Simulation summary

formula & symmetry & case & theory & result \\
\hline
cubic InNb6Ta & #200 & Ag_In, 1 of 4 replaced & HSE06 & density of states N(E) averaged over approximately EF ± 0.4 eV 0.837 states/eV per atom \\
orthorhombic Fe5Pt3 & #65 & V_Fe⁰ (site 3 of 3), 32-site supercell & PBEsol & density of states N(E) averaged over approximately EF ± 0.4 eV 1.011 states/eV per atom; spin polarization near the Fermi level -33.42 %; total spin moment ms of the cell 56.25 μ_B; highest spin moment of any atom 2.846 μ_B \\
monoclinic Nb2TaW8 & #12 & - & PBEsol & density of states N(E) averaged over approximately EF ± 0.4 eV 0.433 states/eV per atom \\
tetragonal PdRh3Y4 & #123 & Rh_Pd⁰, 32-site supercell & PBEsol & density of states N(E) averaged over approximately EF ± 0.4 eV 0.505 states/eV per atom \\
Nb2MoVS8 & Pmm2 & - & MGGAC & density of states N(E) averaged over approximately EF ± 0.4 eV 0.334 states/eV per atom; spin polarization near the Fermi level -6.84 %; highest spin moment of any atom 1.397 μ_B \\
AlB2-type B2Sc & #191 & Ba_Sc, 1 of 8 replaced & AM05 & density of states N(E) averaged over approximately EF ± 0.4 eV 0.371 states/eV per atom \\
trigonal NbRu6Ta2Ti3 & #164 & - & OFR2 & density of states N(E) averaged over approximately EF ± 0.4 eV 1.101 states/eV per atom \\
rhombohedral Hf3N8TaZr3 & #166 & Ta_Hf⁰, 30-site supercell & HSE12s & density of states N(E) averaged over approximately EF ± 0.4 eV 0.255 states/eV per atom \\